DFT results

interstitial hydrogen in amorphous indium gallium zinc oxide (In:Ga:Zn = 2:2:1) (-1 charge state, H–In bond lengths 1.89 Å and 1.92 Å, shortest H···O distance 2.62 Å) was studied in r²SCAN (remark: a learned potential made the glass; this method's wavenumbers just missed their lab check), where its highest harmonic wavenumber of H equals 1556 cm-1 and its Bader charge of H equals -0.48 e.
A Ga atom (bonded to 4 O; 2.70 Å from the defect) at interstitial H (charge -1; as a hydroxyl; nearest metals Zn at 2.5 Å, Zn at 2.5 Å, In at 2.6 Å, Ga at 2.7 Å and Ga at 2.9 Å) in low-density a-InGaZnO4 (ρ = 5.53 g/cm³) was studied in r²SCAN (remark: not checked against measurements; a learned potential made the glass; metals trap two of the electrons, and in HSE06 such forms are almost never as stable as charge +1; without the cell's charged background, about 0.2 eV higher per unit of positive charge; with the core hole its sign may differ), where its initial-state Ga 1s binding-energy shift (relative to its element's mean in the defect-free film) equals 0.21 eV and its initial-state Ga 1s binding-energy shift (relative to the same atom without the defect) equals 0.22 eV.
A defect pair of Cu in an interstitial position and Al at the Si position in alpha-quartz silica (space group #154) (charge +1, spin 1/2, about C1 symmetry, nucleus: Al with 4 O at 1.67 to 1.81 Å, part of the defect, 2.73 Å from the atom with the most spin) was studied in HSE06, where its net spin on the atom (in its Voronoi cell) equals -0.001 electrons, its net s spin on the atom (in its PAW sphere) equals -0.001 electrons, its net p spin on the atom (in its PAW sphere) equals -0.001 electrons and its net d spin on the atom (in its PAW sphere) equals -0.001 electrons.
CH2C(C)CH2O adsorbed on Ru(10-15) was studied in r2SCAN+rVV10//rev-vdW-DF2 (remark: the same calculation in rev-vdW-DF2 missed its lab check), where its formation energy (against CH4(g), H2O(g) and H2(g)) equals 3.13 eV.
PCl3 adsorbed on the hydroxylated α-Al2O3 (0001) surface (15.3 bridging OH nm⁻²) (intact molecule, surface coverage 0.73 nm^-2) was studied in rev-vdW-DF2//r2SCAN+rVV10 (remark: not checked against measurements; at best metastable, as a reacted form is lower in r2SCAN+rVV10), where its adsorption energy (negative if bound) equals -0.55 eV.
Within rev-vdW-DF2, *MoO(NH2)Cl → *MoOCl + *NH2 on β-Mo2N(001) (Mo/N-terminated) (remark: this method missed its lab check) is found to have an activation barrier from the adsorbed reactant of 0.65 eV.
the gas-phase fragmentation of GeH2Cl⁺ to Cl⁺ and neutral GeH2 was studied in ωB97M-V//ωB97X-D3(BJ) (remark: not checked against measurements), where its dissociation energy at 0 K equals 8.02 eV.
H_i point defect near the interface of a-HfO2 on a-InGaZnO4 (6.8 Å into the amorphous InGaZnO4 from interface 1, bonded to 1 O at charge +1, bonded to 1 O at charge -1, Fermi level at the VBM of amorphous InGaZnO4, against H2 molecules) was studied in r²SCAN (remark: one site in one model; not checked against measurements), where its formation energy (charge +1) equals -2.32 eV.
Within LDA on r2SCAN+rVV10 geometries, a polar o-phase (Pca21) ZrO2 (101) film with 10 layers of metal ions and vacuum on both sides (polar c axis, bare surfaces, positive and negative faces defined by the polarization before relaxation) (remark: not checked against measurements) is found to have an energy of the crystal that it was cut from relative to the bulk monoclinic (P21/c) phase of 40.1 meV per cation.
Within r2SCAN+rVV10//rev-vdW-DF2, the reaction SiHCl2* → SiCl2* + H* on Si-terminated NbSi2(10-12) (remark: the same calculation in rev-vdW-DF2 missed its lab check) is found to have an activation barrier from the adsorbed reactant of 0.41 eV.
The band of the Si-H stretch of SiH bonded to Ge and two Si (one mode per cell) at the reacting site after the step SiH2* → SiH* + H* (bridging neighbouring atoms of two dimers in one row (Si and Ge)) on otherwise pristine 2×1-reconstructed silicon (001) surface (cell area 2.4 nm²) was studied in rev-vdW-DF2 (remark: the product may have lower forms), where its mean length of the stretching bonds equals 1.521 Å.
Ni at the Ga position in α-gallium nitride (charge -1, spin 1, about C1 symmetry, nucleus: Ga with 4 N at 1.90 to 1.96 Å, 3.15 Å from the atom with the most spin) was studied in DD-PBE0 on HSE06 geometries, where its quadrupole coupling eQVzz/h of ⁶⁹Ga equals -12.1 MHz and its net spin on the atom (in its Voronoi cell) equals 0.004 electrons.
Within HSE06, self-trapped holes (a peroxide at charge +2) in amorphous In-Zn oxide (In:Zn = 1:1) (on atoms within a few Å of an O site at the top of the valence band, originally bonded to Zn at 1.95 Å, Zn at 1.97 Å, Zn at 2.16 Å, In at 2.17 Å, Fermi level at the conduction band minimum, against the perfect film) (remark: a learned potential made the glass; not checked against measurements, and a related check on crystals missed; one site in one model) is found to have a formation energy (charge +2) of 1.82 eV.
Within rev-vdW-DF2, cyclo[CH(SiI)CHCHCHCH] adsorbed on Si-terminated TaSi2(10-12) is found to have a Si-C bond length within the adsorbate of 1.95 Å and a longest C-C bond length within the adsorbate of 1.55 Å.
Within ωB97M-V//ωB97X-D3(BJ), the gas-phase reaction Si(GeH3)F3⁻ → SiF3 + GeH3⁻ (remark: not checked against measurements) is found to have a dissociation energy at 0 K of 1.87 eV.
The reaction Si-N + H2 → Si-H + H-N of one molecule with one Si-N bond in amorphous SiBCN with 8% H (modelled as Si28B24N54C8H10) (lowest found in a search over such bonds) was studied in PBE0-D3(BJ) on r2SCAN+rVV10 geometries (remark: the same calculation in r2SCAN+rVV10 missed its lab check on reaction energies; the glass is a bond-switching model; this glass's gap and easiest reactions may be those of defects), where its reaction energy (from the free gas and the empty glass, negative if favourable) equals -1.97 eV.
Within GGA-PBEsol, interstitial Ru in zinc-blende InP (space group F-43m) (in the lowest form on its migration path) (remark: a rival form or path lies close; the same calculation in r2SCAN missed its lab check) is found to have a relaxation volume (charge 0) of 11.1 Å³.
Interstitial H in zinc-blende AlP (space group F-43m) (charge +1) was studied in HSE06 (remark: rough, as an atom is too loosely held to be harmonic), where its stretching force constant between H and P (the nearest P) equals 18.0 eV/Å², its stretching force constant between H and Al (the nearest Al) equals 1.2 eV/Å², its stretching force constant between H and Al (the 2nd nearest Al) equals 0.3 eV/Å², its stretching force constant between H and P (the 2nd to 3rd nearest P) equals 0.5 eV/Å² and its stretching force constant between H and Al (the 3rd to 4th nearest Al) equals 0.0 eV/Å².
Within r²SCAN, an O atom (bonded to 1 In, 1 Ga and 1 Zn; 3.77 Å from the defect) at an O vacancy (charge 0; the missing O was bonded to 2 In and 1 Ga; nearest metals In at 2.2 Å, In at 2.3 Å, Ga at 2.9 Å, In at 3.0 Å and Zn at 3.4 Å) in amorphous In-Ga-Zn-O (In:Ga:Zn = 2:3:1) (remark: such values missed their lab check; a learned potential made the glass; it may ionize in a larger cell) is found to have a quadrupole coupling C_Q of ¹⁷O of 6.19 MHz and a field-gradient asymmetry η of 0.48.
a free-standing (201) film of 7 cation layers cut from antipolar orthorhombic (Pbca) HfO2 (indexed on a 10.0 × 5.2 × 5.0 Å cell, bare) was studied in r2SCAN+rVV10 (remark: not checked against measurements), where its mean cation Bader charge in cation layer 1 (counted from the surface, mean of both faces) equals 2.58 e, its mean cation Bader charge in cation layer 2 (counted from the surface, mean of both faces) equals 2.65 e, its mean cation Bader charge in cation layer 3 (counted from the surface, mean of both faces) equals 2.66 e and its mean cation Bader charge in cation layer 4 (counted from the surface, mean of both faces) equals 2.66 e.
Within LAK on r2SCAN geometries, a Ga atom (bonded to 5 O; 3.58 Å from the defect) at an O vacancy holding one H (charge -1; as H on metal; the missing O was bonded to 3 In; nearest metals In at 1.9 Å, In at 2.2 Å, In at 2.4 Å, In at 2.5 Å and Ga at 3.6 Å) in amorphous In-Ga-Zn-O (In:Ga:Zn = 5:1:6) (remark: such values missed their lab check; a learned potential made the glass; it may ionize in a larger cell; metals trap two of the electrons, and in HSE06 such forms are almost never as stable as charge +1; includes a lasting rearrangement of the glass) is found to have a quadrupole coupling C_Q of ⁷¹Ga of -25.5 MHz.
Within harmonic transition-state theory on optB88-vdW//rev-vdW-DF2, the reaction Ti(CH3)2Cp2* → Ti(CH2)(CH3)Cp2* + H* on Al-terminated Al3Ti(110) (remark: the same calculation in rev-vdW-DF2 missed its lab check on barriers; it probably has a faster way to split) is found to have a log10 of the forward rate constant in s⁻¹ (200 °C) of 1.6, a log10 of the forward rate constant in s⁻¹ (300 °C) of 3.5, a log10 of the forward rate constant in s⁻¹ (400 °C) of 4.9, a log10 of the backward rate constant in s⁻¹ (300 °C, per site at unit coverages) of 1.9 and a log10 of the reaction probability per collision from the gas (300 °C) of -7.8.
H_i near the amorphous SiO2/amorphous InGaZnO4 interface, model 2 (5.0 Å from interface 2 in a-SiO2, bonded to 1 O for q = +1 and to 1 Si for q = -1) was studied in HISS (remark: one site in one model; a metastable level in HSE06; the same calculation in HSE06 missed its lab check), where its transition level above valence band of amorphous InGaZnO4 (0/-1) equals 2.44 eV.
Within rev-vdW-DF2, an ordered monolayer of the thiol C6H5F9S (R-SH → RS* + H*, R = 1H,1H,2H,2H-perfluorohexyl, H* on a surface anion) on clean Cu2O(111) surface (1-molecule cell, 1.61 molecules/nm²) (remark: a non-stoichiometric surface may be more stable; includes a rearrangement of the surface) is found to have a number of gauche bonds in the tails of 0 per cell, a mean number of bonds to the surface of 2 per molecule and a mean bond length from the molecule's S to the surface's Cu of 2.17 Å.
the bond scission of adsorbed CH3CH2C(O)CCHC that gives CH3CHC(O)CCHC* and H* on molybdenum (110) was studied in RPBE//rev-vdW-DF2, where its activation barrier from the adsorbed reactant equals 0.81 eV.
Within CCSD(T)//PBE0-D3(BJ), the gas-phase reaction GeCl3(acac) → GeCl3 + acac (acac: acetylacetonato) (remark: not checked against measurements) is found to have a bond dissociation enthalpy at 298 K of 294.6 kJ/mol.
Within scalar-relativistic ωB97M-V, a pair of neutral Ne and Na atoms in vacuum (vs. Ecm, classical scattering on the repulsive part of V(r), lowest state found) (remark: not checked against measurements) is found to have a momentum-transfer cross section (at 100 eV) of 2.26 Å², a momentum-transfer cross section (at 300 eV) of 1.05 Å², a momentum-transfer cross section (at 1000 eV) of 0.438 Å² and a momentum-transfer cross section (at 3000 eV) of 0.172 Å².
An F atom (bonded to Ge, and to Cu of the surface; F-Ge 1.82 Å, F-surface Cu 2.11 Å) of intact adsorbed GeF4 on adsorbate-free Cu(111) (1.14 nm⁻² coverage) was studied in r2SCAN on r2SCAN+rVV10 geometries (remark: at best metastable, as a reacted form is lower), where its Bader charge of F (ground state) equals -0.72 e, its Bader charge of F (with the core hole, counting its charge) equals -0.04 e and its adsorbate's gain of Bader electrons with the core hole (which overstates the charge transfer) equals 0.49.
Within r2SCAN+rVV10, P21/c Hf0.5Zr0.5O2 with 6.25% of the cations replaced by Ge (coherent with the (001) plane of the polar phase at +1% biaxial strain, in its own most stable orientation, one SQS supercell (Hf15Zr15Ge2O64)) (remark: not checked against measurements) is found to have a mean static permittivity (at fixed strain) of 18.5, a static permittivity normal to the film (at fixed strain, with its long axis in the film's plane and its twofold axis in the film's plane) of 21.4, a mean optical permittivity of 4.69, a lowest principal static permittivity (at fixed strain) of 15.5, a middle principal static permittivity (at fixed strain) of 18.5 and a highest principal static permittivity (at fixed strain) of 21.4.
the aqueous reaction H2O + Al(OH)2(SbH2)(H2O) → Al(OH)3(H2O) + SbH3 (undissociated molecules at 1 mol/L in pure water, no explicit solvent) was studied in LC-ωPBE-D3(BJ)/SMD//B3LYP-D4 (remark: checked against only a few measurements), where its Gibbs energy of reaction at 25 °C equals -78.2 kJ/mol.
A Zn atom (bonded to 4 O at 1.85 to 2.25 Å) in amorphous In-Ga-Zn-O (In:Ga:Zn = 1:3:6) (pristine structure from quench run 3) was studied in HSE06 on r2SCAN geometries (remark: such values missed their lab check; a learned potential made the glass; the sign means little, as η is near 1), where its quadrupole coupling C_Q of ⁶⁷Zn equals -38.6 MHz.
Pca21-phase Hf0.5Zr0.5O2 doped with 3.12% Y and 3.12% Sc (cation-site basis) and containing 1.56% compensating O vacancies (O-site basis) (cell and ions relaxed to zero stress, single Hf15Zr15YScO63 SQS cell) was studied in GGA-PBEsol (remark: not checked against measurements), where its lattice constant a equals 5.243 Å, its lattice constant b equals 5.044 Å and its lattice constant c equals 5.077 Å.